{"compound": "a-SiO2 (4.1 OH/nm²)", "system": "reaction O-[C4H12NSi]* + WCl5 → O-WCl4* + [C4H12NSi]Cl at a full inhibitor layer of bis(dimethylamino)dimethylsilane (bound by SiMe2(NMe2)2 + H* → SiC4H12N* + C2H7N; 2.1 per nm²), 1.45 nm² cell, gas at 10 Pa", "method": "transition-state theory on HSE06-D3(BJ)//r2SCAN+rVV10", "remark": "not checked against measurements; one patch of a glass that a learned potential made; the slab has a lower form; with estimated vibrations", "log10(r_net / s⁻¹) per site at 250 °C, competing reactions neglected": -19.8, "log10(r_net / s⁻¹) per site at 400 °C, competing reactions neglected": -15.4, "log10(r_net / s⁻¹) per site at 550 °C, competing reactions neglected": -12.6}
{"compound": "a-Al2O3 (7.2 OH/nm²)", "system": "reaction Mo(NMe2)4 → Mo(NMe2)3* + NMe2* (with one of the surface's OH pulled off it and onto the Mo in the product's settled form, so that the unit has no bond to the surface; Mo(NMe2)4 = tetrakis(dimethylamido)molybdenum), 1.11 nm² cell, gas at 10 Pa", "method": "transition-state theory on HSE06-D3(BJ)//r2SCAN+rVV10", "remark": "r2SCAN+rVV10 missed its lab check on sticking probabilities; a higher saddle may lie on the way; a lower, reacted state exists; a product has no bond to the surface, and might desorb; a structure isn't fully relaxed; crowded by its periodic images; one patch of a glass that a learned potential made; other bonds change too; the product can fall back, so it assumes a further step that takes 1 s; the slab has a lower form; with estimated vibrations", "log10(r_net / s⁻¹) per site at 150 °C, competing reactions neglected": -9.6, "log10(r_net / s⁻¹) per site at 250 °C, competing reactions neglected": -11.2, "log10(r_net / s⁻¹) per site at 350 °C, competing reactions neglected": -12.4, "log10(r_net / s⁻¹) per site at 450 °C, competing reactions neglected": -13.2}
{"compound": "amorphous Si3N4 with 4.3 NH2 and 4.3 NH per nm²", "system": "reaction [C4H10O3Si]H* + RuO4 → [C4H10O3Si]ORuO2(OH)* at a full inhibitor layer of butyltrihydroxysilane (bound by Si(nBu)(OH)3 + NH2* → SiC4H11O3* + NH3; 3.4 per nm²), 1.16 nm² cell, gas at 10 Pa", "method": "transition-state theory on rev-vdW-DF2//r2SCAN+rVV10", "remark": "not checked against measurements; its edge-sharing tetrahedra may be unusually reactive; one patch of a glass that a learned potential made; the slab has a lower form; with estimated vibrations", "log10(r_net / s⁻¹) per site at 150 °C, competing reactions neglected": -5.1, "log10(r_net / s⁻¹) per site at 250 °C, competing reactions neglected": -4.0, "log10(r_net / s⁻¹) per site at 350 °C, competing reactions neglected": -4.5}
{"compound": "clean TiN(100) surface", "system": "reaction [C4H7O]* + Ru(dmbd)(CO)3 → [C4H7O]Ru(dmbd)(CO)2* + CO (Ru(dmbd)(CO)3 = tricarbonyl(2,3-dimethylbutadiene)ruthenium) at a full inhibitor layer of butanal (bound by butanal → C4H7O* + ½ H2; 5.6 per nm²), 1.78 nm² cell, gas at 10 Pa", "method": "transition-state theory on rev-vdW-DF2//r2SCAN+rVV10", "remark": "not checked against measurements; a spectator ligand has slipped on or left its metal; with estimated vibrations", "log10(r_net / s⁻¹) per site at 150 °C, competing reactions neglected": -37.1, "log10(r_net / s⁻¹) per site at 250 °C, competing reactions neglected": -30.7, "log10(r_net / s⁻¹) per site at 350 °C, competing reactions neglected": -26.3}
{"compound": "bare Ru(0001)", "system": "reaction RuCp2 → C10H9Ru* + H* (by C-H scission; RuCp2 = bis(cyclopentadienyl)ruthenium) at a full inhibitor layer of ethanol (bound by EtOH → C2H5O* + ½ H2; 5.7 per nm²), 1.57 nm² cell, gas at 10 Pa", "method": "transition-state theory on optB88-vdW//r2SCAN+rVV10", "remark": "not checked against measurements; an unconfirmed saddle; assumes that the H is carried off; the inhibitors move aside, over an unknown barrier; with estimated vibrations", "log10(r_net / s⁻¹) per site at 150 °C, competing reactions neglected": -8.6, "log10(r_net / s⁻¹) per site at 250 °C, competing reactions neglected": -7.0, "log10(r_net / s⁻¹) per site at 350 °C, competing reactions neglected": -5.9}
{"compound": "clean (110) facet of W", "system": "reaction Hf(NEtMe)4 → C12H31HfN4* + H* (by C-H scission; Hf(NEtMe)4 = tetrakis(ethylmethylamido)hafnium), 1.13 nm² cell, gas at 10 Pa", "method": "transition-state theory on r2SCAN+rVV10", "remark": "this method missed its lab check on sticking probabilities; crowded by its periodic images", "log10(r_net / s⁻¹) per site at 150 °C, competing reactions neglected": 4.1, "log10(r_net / s⁻¹) per site at 250 °C, competing reactions neglected": 4.1, "log10(r_net / s⁻¹) per site at 350 °C, competing reactions neglected": 4.0, "log10(r_net / s⁻¹) per site at 450 °C, competing reactions neglected": 4.0}
{"compound": "clean (110) facet of Mo", "system": "reaction Ru(tmm)(CO)3 → C7H5O3Ru* + H* (by C-H scission; Ru(tmm)(CO)3 = tricarbonyl(trimethylenemethane)ruthenium) at a full inhibitor layer of acetic acid (bound by AcOH → C2H3O* + O* + ½ H2; 3.9 per nm²), less one molecule per cell,, 1.54 nm² cell, gas at 10 Pa", "method": "transition-state theory on optB88-vdW//r2SCAN+rVV10", "remark": "not checked against measurements; assumes that the H is carried off; no path to this product was searched; with estimated vibrations", "log10(r_net / s⁻¹) per site at 150 °C, competing reactions neglected": -5.6, "log10(r_net / s⁻¹) per site at 250 °C, competing reactions neglected": -5.1, "log10(r_net / s⁻¹) per site at 350 °C, competing reactions neglected": -4.7}
{"compound": "bare Cu(111)", "system": "reaction Hf(NEtMe)4 → C12H31HfN4* + H* (by C-H scission; Hf(NEtMe)4 = tetrakis(ethylmethylamido)hafnium) at a full inhibitor layer of acetic acid (bound by AcOH → C2H3O2* + ½ H2; 6.7 per nm²), 1.48 nm² cell, gas at 10 Pa", "method": "transition-state theory on optB88-vdW//r2SCAN+rVV10", "remark": "not checked against measurements; a product has no bond to the surface, and might desorb; assumes that the H is carried off; the inhibitors move aside, over an unknown barrier; with estimated vibrations", "log10(r_net / s⁻¹) per site at 150 °C, competing reactions neglected": -24.7, "log10(r_net / s⁻¹) per site at 250 °C, competing reactions neglected": -20.8, "log10(r_net / s⁻¹) per site at 350 °C, competing reactions neglected": -18.1}
{"compound": "a-HfO2 (6.7 OH/nm²)", "system": "reaction O-H* + Ru(EtCp)2 → O-Ru(EtCp)* + EtCpH (Ru(EtCp)2 = bis(ethylcyclopentadienyl)ruthenium) at a full inhibitor layer of acetylacetone (enol) (bound by Hacac + OH* → C5H7O2* + H2O; 3.3 per nm²), less one molecule per cell,, 1.19 nm² cell, gas at 10 Pa", "method": "transition-state theory on r2SCAN+rVV10", "remark": "not checked against measurements; a higher saddle may lie on the way; crowded by its periodic images; from a constrained structure, not a true saddle; one patch of a glass that a learned potential made; the separated products may be too high; with estimated vibrations", "log10(r_net / s⁻¹) per site at 150 °C, competing reactions neglected": -29.3, "log10(r_net / s⁻¹) per site at 250 °C, competing reactions neglected": -24.1, "log10(r_net / s⁻¹) per site at 350 °C, competing reactions neglected": -20.5}